{"formula": "Y6Ge3S14", "sg": "No. 143", "xc": "r2SCAN + SOC", "remark": "The undoped crystal's own electrons and holes change the coefficient by 10 μV/K or more up to 10¹⁸ per cm³ at 900 K, and the second set's often at heavier doping and lower temperature too. Those values hang on the gap, and on giving electrons and holes the same relaxation time. r2SCAN usually makes a gap too narrow. HSE06 gives these bands a gap of 1.98 eV; The holes are so heavy that they may hop rather than move in bands, which the calculation assumes", "intrinsic σ/τ at 900 K [×10¹⁸ per Ω m s]": 0.0012}
{"formula": "YAgSe2 (yttrium silver selenide)", "sg": "No. 19", "xc": "HSE06 + SOC", "σ_a/τ (undoped, 900 K) [×10¹⁸ per Ω m s]": 2.3e-05, "b-axis electrical conductivity per relaxation time σ/τ of the undoped material at 900 K [×10¹⁸ per Ω m s]": 1.7e-05, "c-axis electrical conductivity per relaxation time σ/τ of the undoped material at 900 K [×10¹⁸ per Ω m s]": 9.9e-06}